{"formula": "CH2OH adsorbed on Ir(111) precovered with 1.9 (MeCp) per nm²", "case": "1.61 nm² cell", "xc": "rev-vdW-DF2", "remark": "this method missed its lab check on clean surfaces; the clean surface's cell may differ in width", "change in adsorption energy from the clean surface (positive if weaker) [eV]": 0.21}
{"formula": "bixbyite yttria", "case": "Al_Y-Hf_Y, charge +1, C1 symmetry", "xc": "PBEsol at r2SCAN's lattice", "remark": "the structure may be metastable in r2SCAN", "mean distance from Al to 3 O neighbours (for the defect's Al) [Å]": 1.846}
{"formula": "Al1 Mo3", "sg": "Pm-3n", "case": "Sc_Al defect, rich limits set by the pure elements or spontaneous vacancies, ignoring other compounds", "xc": "PBEsol on r2SCAN geometries", "remark": "not checked against measurements", "solution energy (Mo-rich, Sc from bulk Sc) [eV]": 0.76, "solution energy (Al-rich, Sc from bulk Sc) [eV]": 1.71}
{"formula": "Al1 Ga3 P4", "sg": "P-43m", "case": "Cr_i defect, an ordered alloy, with the pure elements as reservoirs", "xc": "HSE06 hybrid DFT", "remark": "a lower state may be missing; a hybrid suits this metal reservoir poorly; not checked against measurements", "formation energy with Fermi level in mid gap [eV]": 1.60, "most stable charge with Fermi level in mid gap [e]": 1, "formation energy with Fermi level at valence band top (charge +2) [eV]": 0.34, "formation energy with Fermi level at valence band top (charge +1) [eV]": 0.46, "formation energy with Fermi level at valence band top (charge 0) [eV]": 2.66}
{"formula": "HfZrO4 (HZO)", "sg": "Pc", "case": "Sc_Hf-Sr_Hf, polar orthorhombic phase, Hf and Zr in alternate (001) planes, charge -1", "xc": "r2SCAN meta-GGA", "remark": "such values missed their lab check", "initial-state O 1s binding-energy shift from the perfect crystal (one atom 3.0 Å from the defect's centre, the lower in value of 2 sorts there) [eV]": -0.60, "initial-state O 1s binding-energy shift from the perfect crystal (one atom 3.0 Å from the defect's centre, the higher in value of 2 sorts there) [eV]": -0.48, "initial-state O 1s binding-energy shift from the perfect crystal (one atom 3.5 Å from the defect's centre, the lower in value of 2 sorts there) [eV]": -0.50, "initial-state O 1s binding-energy shift from the perfect crystal (one atom 3.5 Å from the defect's centre, the higher in value of 2 sorts there) [eV]": 0.04, "initial-state O 1s binding-energy shift from the perfect crystal (one atom 3.7 Å from the defect's centre) [eV]": -0.14, "initial-state O 1s binding-energy shift from the perfect crystal (one atom 3.8 Å from the defect's centre) [eV]": -0.24}
{"formula": "free-standing (011) slab of polar orthorhombic (Pca21) ZrO2 with 8 cation layers", "case": "polar axis c, at -3% biaxial strain, bare", "xc": "r2SCAN on r2SCAN+rVV10 geometries", "remark": "not checked against measurements; it may have no barrier to the lower form; only metastable", "vacuum level at the polarization's positive face minus that at its negative face [eV]": -1.26}
{"formula": "a-Y2Si2O7", "case": "reaction Y-O + NH3 → Y-NH2 + H-O of one molecule with one Y-O bond, at one 2.39 Å bond picked for a low transition state, with the attacked Y bonded to 8 O, and the leaving O to 1 Si and 2 Y at angles of 92° and 112° to the bond", "xc": "r2SCAN+rVV10", "remark": "this method missed its lab check on reaction energies; a learned potential made the glass; other bonds change too; the search is unsure in glasses with a metal", "free energy of reaction (each gas at 1 bar, 25 °C) [eV]": 0.61, "free energy of reaction (each gas at 1 bar, 400 °C) [eV]": 1.25, "free energy of reaction (each gas at 1 bar, 900 °C) [eV]": 2.06}
{"formula": "ZnS in the cubic F-43m structure with 1.56% of the S atoms replaced by Cl (4.0×10²⁰ cm⁻³)", "case": "periodic array of neutral dopants, at the undoped r2SCAN lattice, no spin-orbit coupling", "xc": "TASK on r2SCAN geometries", "remark": "the same calculation in HSE06 missed its lab check", "Fermi level above the valence band edge [eV]": 4.392, "rise of the absorption edge [eV]": 0.635, "optical effective mass of the electrons [m_e]": 0.408, "unscreened plasma energy [eV]": 1.16}
{"formula": "β-gallium(III) oxide", "case": "Ge_Ga-Mg_Ga, charge +1, spin 1/2, on the Ga site with 4 O at a mean 1.84 Å and the Ga site with 6 O at a mean 2.00 Å, about C1 symmetry, nucleus: Ga with 4 O at 1.82 to 1.91 Å, 3.25 Å from the atom with the most spin", "xc": "HSE06 hybrid DFT", "remark": "the isotropic part lacks core polarization", "principal ⁶⁹Ga hyperfine value (smallest in size) [MHz]": -37.7, "principal ⁶⁹Ga hyperfine value (middle in size) [MHz]": -38.9, "principal ⁶⁹Ga hyperfine value (largest in size) [MHz]": -39.8}
{"formula": "beta-silicon nitride", "case": "P_Si-P_Si, net spin 0 μB at charge +2 and 1 μB at charge +1", "xc": "DD-r2SCAN + one-dimensional multiphonon theory with HSE06 coupling", "remark": "one charge is never the lowest (negative U); the pair isn't bound at some charges; such values missed their lab check badly, and real capture can be far faster", "direct multiphonon capture cross-section at 300 K (hole capture at charge +1) [cm²]": 3.2e-23}
{"formula": "a-Si2N2O", "case": "reaction Si-N + H2S → Si-SH + H-N of one molecule with one Si-N bond, at one 1.73 Å bond picked as typical, with the attacked Si bonded to 1 O and 3 N, and the leaving N to 3 Si at angles of 108° and 111° to the bond", "xc": "rev-vdW-DF2 on r2SCAN+rVV10 geometries", "remark": "not checked against measurements; a learned potential made the glass", "energy of the molecule beside the bond before it reacts (relative to the free gas and the empty glass) [eV]": 0.09}
{"formula": "Si_Se defect in a free-standing 1T-ZrSe2 monolayer", "xc": "r2SCAN+rVV10", "remark": "a shallow level, mostly set by the cell's size; depends on the cell's size; such values missed their lab check", "transition level above valence band (+2/+1) [eV]": 0.45, "transition level below conduction band (+2/+1) [eV]": 0.39, "transition level relative to the vacuum level (+2/+1) [eV]": -5.54}
{"formula": "HfO2/Ge(001) interface", "case": "added F atom (bonded to 1 Ge at 1.78 Å; 0.9 Å into the amorphous HfO2 from the interface) at a Ge dangling bond (backed by three Ge) with added F (charge 0; 0.1 Å into the amorphous HfO2 from the interface) in a stack", "xc": "PBEsol ΔSCF on HSE06 geometries", "remark": "atoms' shifts narrowly missed their lab check; one small model of the interface; includes a wider rearrangement of the stack; atoms move off their sites", "core-level F 1s binding energy (from the valence band maximum of Ge, calibrated to one measured line) [eV]": 683.68}
{"formula": "bare (001) surface of monoclinic HfO2", "case": "surface Hf atom (bonded to 5 O, and to F of the adsorbate; 0.8 Å below the adsorbate-free surface's top heavy atom) beside intact adsorbed XeF2, coverage 0.95 per nm²", "xc": "HSE06 ΔSCF on r2SCAN+rVV10 geometries", "remark": "its lab check passed, but had no case like this; the surface is metastable, as it has a lower form; at best metastable, as a reacted form is lower; less sure for a transition metal in a compound", "core-level Hf 4f7/2 binding-energy shift (relative to the substrate's own line) [eV]": 0.18}
{"formula": "hydroxylated rutile SnO2(110) with 4.7 terminal OH and 4.7 bridging OH per nm²", "case": "reaction O-SnBr3* + H2O → O-SnBr2(OH)* + HBr (co-reactant's ligand exchange; following O-H* + SnBr4 → O-SnBr3* + HBr; the grafted Sn is bonded to one O and one OH of the surface), 1.29 nm² cell", "xc": "HSE06-D3(BJ)//r2SCAN+rVV10", "remark": "r2SCAN+rVV10 missed its lab check on barriers; sensitive to the slab's thickness", "activation barrier (from the adsorbed state) [eV]": 1.05, "transition-state energy (relative to the separated reactants) [eV]": 0.37, "reverse barrier (from the adsorbed products) [eV]": 0.10, "overall barrier (largest rise from any state to a later one, desorption included) [eV]": 1.28}
{"formula": "reaction HF* → F* + H* on Si-terminated PtSi(011) (axes b < a < c) precovered with 5.7 F per nm²", "case": "1.58 nm² cell", "xc": "r2SCAN+rVV10//rev-vdW-DF2", "remark": "the same calculation in rev-vdW-DF2 missed its lab check on clean surfaces' barriers; the surface itself rearranges; the layer rearranges into a lower form than its reference; counts from the reactant's rearranged layer; the top may be too high, as its layer is in a higher form than the reactant's", "activation barrier from the adsorbed reactant [eV]": 1.29}